A neutral vacant B site (site 1 of 2) in huntite-type Al3B4O12Yb (40-atom cell, from the pure elements) was studied in r²SCAN, where its E_form equals 11.61 eV.

A neutral B interstitial defect in Ge3La2SnZn4 [P-4m2] (30-atom cell) was studied in HSE06, where its average DOS within approximately ±0.4 eV of the Fermi level equals 0.231 states/eV per atom.